DFT results

CuSn3O4 [Fmm2] was studied in PW91 (remark: doubtful), where its hole conductivity effective mass (directional harmonic mean) equals 1.274 mₑ.
Within r2SCAN+D3(BJ), Sc2InN3 [P-3m1] (uniaxial strain ε = -1% along [0001]) (remark: doubtful) is found to have a hole conductivity effective mass (directional harmonic mean) of 0.414 mₑ.
Within r2SCAN meta-GGA, ordered Zr0.5Ti0.5O2 [P21212] (remark: doubtful) is found to have a hole conductivity effective mass (directional harmonic mean) of 1.716 mₑ.
LaPbAlTiO6 [P42/mmc] ((001)-plane biaxial strain: -3%, cell clamped out of plane) was studied in DFT (PBEsol), where its hole conductivity effective mass (directional harmonic mean) equals 0.716 mₑ, its strain energy equals 33.57 meV per atom and its mean in-plane stress σ∥ (positive = tensile) equals -16.55 GPa.
diopside (calcium magnesium metasilicate) [C2/c] (biaxial ε∥ = +1%, (001) plane) was studied in r2SCAN meta-GGA (remark: doubtful), where its hole conductivity effective mass (directional harmonic mean) equals 1.996 mₑ.
Within rev-vdW-DF2, a two-dimensional crystal of Ge4SSeTe2 is found to have a hole conductivity effective mass (directional harmonic mean) of 0.168 mₑ.
ScInGa2O6 [Cm] (biaxial ε∥ = +2%, (001) plane) was studied in DFT-LDA (remark: doubtful), where its hole conductivity effective mass (directional harmonic mean) equals 0.985 mₑ.
hexagonal boron nitride (uniaxial strain ε = +0.8% along [11-20]) was studied in GFN1-xTB (tight binding) (remark: doubtful), where its hole conductivity effective mass (directional harmonic mean) equals 1.258 mₑ.